DFT results

Within GGA-PBEsol, ordered Cd0.5Mg0.5Se0.25Te0.75 (space group R3m) is found to have a calculated band gap of 1.06 eV.
GaBAs2 (space group R3m) (at 2.5 GPa) was studied in r²SCAN, where its change in volume equals -2.506 %.
ZrTa2Mo6 (space group P-31m) was studied in PET-OMat-S (machine-learned potential), where its shear modulus (Hill average) equals 75.23 GPa, its Young's modulus (Hill average) equals 201.5 GPa, its elastic constant C11 equals 314.1 GPa, its elastic constant C12 equals 159.3 GPa, its elastic constant C13 equals 168.5 GPa and its elastic constant C33 equals 264.6 GPa.
Within LDA, TiCo4Al3 (space group I4/mmm) is found to have a net moment of 0.00 μB/atom.
TaPt2S2Se4 (space group P3m1) was studied in vdW-DF3-opt1, where its volume equals 20.8 Å³/atom.
Within MACE-MPA-0 (machine-learned potential), Zn3IrAu2 (space group P4/mmm) (remark: without LO-TO splitting) is found to have a top optical phonon of 186 cm-1.
Within r²SCAN, Cd2PCl2 (space group C2/m) is found to have a mean electron mass of 0.37 m_e.
CoCu3 (space group C2/m) was studied in HSE (remark: doubtful), where its volume equals 11.9 Å³/atom.